According to RPBE, an ordinary Si-O bond near the interface of SiO₂ with 4H-SiC(112̄0) (0.2 Å into the 4H-SiC from interface 1, total charge 0, reaction: Si-O + H2O → Si-OH + H-O) (remark: one path at one site in one model; may include a change elsewhere in the stack; not checked against measurements) has a forward reaction barrier of 3.55 eV.
According to HSE06, a three-Al-backed N dangling-bond trap near the Al₂O₃-on-Al₀.₂₅Ga₀.₇₅N(0001) interface (1.1 Å into the Al0.25Ga0.75N from interface 2, the N face, (000-1), of Al0.25Ga0.75N against Al2O3, total charge 0, reaction: N-H + H′2 → N-H′ + HH′) (remark: one path at one site in one model; not checked against measurements) has a forward reaction barrier of 2.03 eV, an ETS − EFS of 2.03 eV and an energy of reaction (final minus initial state) of 0.00 eV.